Calculated properties

| formula | space group | case | method | remark | result |
|---|---|---|---|---|---|
| pre-reaction complex of the gas-phase protolysis WO2Cl2 + CH3OH → WO2(CH3O)Cl + HCl | - | total electron spin 0 | ωB97M-V//ωB97X-D3(BJ) | not checked against measurements | enthalpy at 298 K relative to the separated reactants -53.7 kJ/mol |
| gas-phase reaction Li(acac) + H2O → Li(OH) + Hacac | - | acac: acetylacetonato | PBE0-D3(BJ) | not checked against measurements | reaction enthalpy at 298 K 146.5 kJ/mol; reaction entropy at 298 K and 1 bar 20 J/(mol K) |
| aluminum | Fm-3m | O–vacancy complex, O in 3-fold Al coordination | RPBE on rescaled r²SCAN geometries | not checked against measurements | binding energy of interstitial O to the vacancy (positive if they attract, without zero-point energy) 0.12 eV; binding energy of interstitial O to the vacancy (positive if they attract, with zero-point energy from r2SCAN) 0.12 eV |
| CH3CCHCCH2(ads) on NiSi2(111) with Si termination | - | - | rev-vdW-DF2 | this method missed its lab check | formation energy (against CH4(g) and H2(g)) 4.60 eV |
| substitution step from [Ge(C6H4O2)(OH)2(H2O)] + C6H6O2 to [Ge(C6H4O2)2(H2O)2] + H2O in water | - | ligand, in any protonation state: catecholate | PBE0-D3(BJ)/SMD//B3LYP-D4 with 12 explicit outer waters | not checked against measurements, and ωB97M-V/SMD's mean absolute error on binding constants is 1.8 log units | log10 of the equilibrium constant at 25 °C 6.0 |
| tetragonal (P42/nmc) ZrO2 with V on 12.5% of the cation sites and compensating vacancies on 3.12% of the cation sites | - | stress-free, one quasi-random Zr27V4O64 cell | r²SCAN+rVV10 | the tetragonal cell is distorted, and is tetragonal only on average | density 5.674 g/cm³; effective polar phonon frequency 279 cm-1 |
| Si | Fd-3m | Rh on Si's site at the Frank partial of interstitial type, Burgers vector 1/3⟨111⟩, line along ⟨110⟩, fault plane (111), core structure: 5/7 ring, with every atom fourfold, one defect per 15.4 Å of line | r2SCAN | this method missed its lab check | binding energy to the dislocation (positive if they attract, Fermi level 0.16 eV above the valence band) 1.07 eV; binding energy to the dislocation (positive if they attract, Fermi level 0.42 eV above the valence band) 1.28 eV |
| the gas-phase dissociation NiCl2(NCMe) → NiCl(NCMe) + Cl | - | NCMe: acetonitrile | r²SCAN-D4//ωB97X-D3(BJ) | not checked against measurements | bond dissociation energy at 0 K 3.15 eV |
| the gas-phase ion-pair formation e⁻ + Hf(OtBu)4 → Hf(OtBu)3⁺ + OtBu⁻ + e⁻ | - | - | ωB97M-V//ωB97X-D3(BJ) | not checked against measurements | thermochemical threshold energy at 0 K 9.11 eV |
| splitting of surface-bound Si2H6 into 2 surface-bound SiH3 fragments on molybdenum(110) with a pre-existing bromine coverage of 3.6 atoms per nm² | - | supercell area of 1.12 nm² | harmonic transition-state theory on rev-vdW-DF2 | this method missed its lab check on clean surfaces' barriers; it may split as it lands; only an estimate, as no saddle converged; further bonds break past the saddle | log10 of the forward rate constant in s⁻¹ (200 °C) 12.8; log10 of the forward rate constant in s⁻¹ (300 °C) 12.6; log10 of the forward rate constant in s⁻¹ (400 °C) 12.5 |
| 6-atom Ta cluster supported on α-cristobalite SiO2(101) with a single-silanol density of 4.9 nm⁻² | - | energetically preferred flat adsorption geometry | r²SCAN+rVV10 | may include a change of the surface itself; the flat form isn't level | shortest Ta-Ta distance within the cluster 2.31 Å; shortest distance to a surface O atom 2.11 Å; net Bader charge on the cluster 1.27 e; net Hirshfeld spin moment on the cluster 0.1 μB; adhesion energy against the free cluster frozen in this shape (positive if bound) 4.46 eV |
| atomic iodine adsorbed on Al3Sc(111) exposing both Al and Sc atoms | - | - | rev-vdW-DF2 | this method missed its lab check on binding energies | harmonic free energy of adsorption at 10 Pa (200 °C) -2.08 eV; harmonic free energy of adsorption at 10 Pa (300 °C) -1.88 eV; harmonic free energy of adsorption at 10 Pa (400 °C) -1.68 eV |
| amorphous Al2O3 with a surface OH density of 7.2 nm⁻² | - | Br atom (no bond to the surface; accepting 3 H bonds from O) of reacted HBr (split into Br (with no bond to the surface) and H (on O)), θ = 0.90 nm⁻² | r²SCAN ΔSCF on r²SCAN+rVV10 geometries | not checked against measurements; one small patch, and a learned potential made the glass; the surface is metastable, as it has a lower form; other products may be lower | core-level Br 3d5/2 binding-energy shift (relative to Br bonded to H in gaseous HBr) -3.85 eV; initial-state part of the Br 3d5/2 shift (relative to Br bonded to H in gaseous HBr) -1.90 eV; final-state (screening) part of the Br 3d5/2 shift (relative to Br bonded to H in gaseous HBr) -1.95 eV |
| interstitial H in amorphous In-Ga-Zn oxide (In:Ga:Zn = 3:1:1) | - | 168-atom sample no. 4 | r²SCAN + transition-state theory | a learned potential made the glass; the activation energy is too high, to judge by measurements | activation energy of the defect's diffusivity (charge +1, 100 to 400 °C) 1.22 eV; log10 of the diffusivity's Arrhenius prefactor in cm²/s (charge +1, 100 to 400 °C) -2.0 |
| intermediate in the gas-phase ligand-exchange reaction MoO2I2 + Al(CH3)2Cl → MoO2ClI + Al(CH3)2I | - | 2S+1 = 1, both reactant-side and product-side bonds present | ωB97M-V//ωB97X-D3(BJ) | not checked against measurements | enthalpy at 298 K relative to the separated reactants -40.4 kJ/mol |
| gas-phase reaction Ga(OtBu)3 + HF → GaF(OtBu)2 + tBuOH | - | - | ωB97M-V | - | magnitude of the transition state's imaginary frequency 243 cm-1; F-H distance in the transition state (breaking bond) 1.052 Å; Ga-O distance in the transition state (breaking bond) 1.865 Å; O-H distance in the transition state (forming bond) 1.371 Å; Ga-F distance in the transition state (forming bond) 2.125 Å |